Simulation summary

r2SCAN gives RhPTe (P21/c) a Bader volume averaged over Rh sites of 16.5 Å3, a Bader volume averaged over P sites of 17.0 Å3 and a Bader volume averaged over Te sites of 24.3 Å3.
r2SCAN predicts that AlNi3Y2Ge4 (P-4m2) has a Bader volume averaged over Y sites of 15.1 Å3, a Bader volume averaged over Ni sites of 15.0 Å3, a Bader volume averaged over Al sites of 7.9 Å3 and a Bader volume averaged over Ge sites of 20.1 Å3.
r2SCAN gives BaNa6O4 (P42/nmc) a Bader volume averaged over Na sites of 9.6 Å3, a Bader volume averaged over Ba sites of 29.6 Å3 and a Bader volume averaged over O sites of 23.4 Å3.
r²SCAN+rVV10 gives C16H14N2O4Pb (C2/c) a Bader volume averaged over N sites of 13.6 Å3, a Bader volume averaged over H sites of 6.6 Å3, a Bader volume averaged over Pb sites of 22.9 Å3, a Bader volume averaged over C sites of 9.9 Å3 and a Bader volume averaged over O sites of 17.0 Å3.
r2SCAN gives Al3Zr4Hf2N3 (C2/c) a Bader volume averaged over Hf sites of 14.6 Å3, a Bader volume averaged over Zr sites of 14.6 Å3, a Bader volume averaged over Al sites of 23.2 Å3 and a Bader volume averaged over N sites of 12.1 Å3.
r2SCAN gives La6SiN4 (Cmcm) a Bader volume averaged over La sites of 22.5 Å3, a Bader volume averaged over Si sites of 33.9 Å3 and a Bader volume averaged over N sites of 16.9 Å3.
r2SCAN predicts that Al2Ni3La (P6/mmm) has a Bader volume averaged over La sites of 20.9 Å3, a Bader volume averaged over Ni sites of 18.9 Å3 and a Bader volume averaged over Al sites of 8.1 Å3.
r²SCAN+rVV10 predicts that La3C2Br3 (C2221) has a Bader volume averaged over La sites of 22.6 Å3, a Bader volume averaged over C sites of 15.4 Å3 and a Bader volume averaged over Br sites of 37.2 Å3.
r²SCAN+U predicts that Cr7Ba2O14 (R-3m) has a Bader volume averaged over Ba sites of 22.0 Å3, a Bader volume averaged over Cr sites of 7.7 Å3 and a Bader volume averaged over O sites of 12.0 Å3.
r2SCAN gives CaZnGa (P63/mmc) a Bader volume averaged over Ca sites of 14.2 Å3, a Bader volume averaged over Zn sites of 22.7 Å3 and a Bader volume averaged over Ga sites of 26.7 Å3.
r2SCAN predicts that Mg7Sc3 (C2/m) has a Bader volume averaged over Sc sites of 19.0 Å3 and a Bader volume averaged over Mg sites of 24.5 Å3.
r²SCAN+rVV10 predicts that C11H10N2O3 (P-1) has a Bader volume averaged over C sites of 9.5 Å3, a Bader volume averaged over H sites of 6.0 Å3, a Bader volume averaged over O sites of 16.6 Å3 and a Bader volume averaged over N sites of 11.9 Å3.